Sr3SiCl2 (Immm); r2SCAN+D3(BJ); formation energy from the elements: -1.68 eV atom⁻¹
Rb2ZrCl4Br2 (I4/m); MS2 (remark: doubtful: it includes the strain energy of another functional's geometry); formation energy from the elements: -2.04 eV atom⁻¹
ordered Ta₀.₅Nb₀.₅Co (P2₁/m, no. 11); MACE-MPA-0 (machine-learned potential); formation energy from the elements: -0.19 eV atom⁻¹
Ti₃TaC₃ (Cmcm, no. 63); rev-vdW-DF2 (remark: doubtful: it includes the strain energy of another functional's geometry); formation energy from the elements: -0.82 eV atom⁻¹